Computed values

1. CHf3N2 in I4/mmm, no. 139: r2SCAN+rVV10 density of states within about 0.2 eV of the Fermi level 0.224 states/eV per atom
2. Co3Pd in C2/m, no. 12: PBEsol density of states within about 0.2 eV of the Fermi level 1.062 states/eV per atom, mean Fermi velocity 2.913 10⁵ m/s, spin polarisation near the Fermi level -73.15 %, largest spin moment on one atom 1.780 μB